Simulation summary

formula, space group, system, method, remark, ν_res for phonon scattering [THz]
3C-CSi, -, "Mn at the Si position, q = +1, spin state 2S = 2", r²SCAN + T-matrix, not checked against measurements; the defect's scattering is probably a little low; a weak resonance can come from the cell's size; leaves out scattering by the defect's spin or reorientation, 6.6
cubic diamond (C), -, "substitutional In, q = +1, spin state 2S = 2", r²SCAN + T-matrix, "not checked against measurements; leaves out scattering by the defect's spin or reorientation; rough, as its spin state depends on the k-points", 5.3
wurtzite AlN, P63mc, "Zr on Al's site, charge +1", PBEsol (partly with r²SCAN force constants) + T-matrix, not checked against measurements; the defect's scattering is probably a little low; a weak resonance can come from the cell's size, 3.8
c-BN, -, "Ru at the B position, net charge +1 e", r²SCAN + T-matrix, not checked against measurements; the defect's scattering is probably a little low; a weak resonance can come from the cell's size, 5.2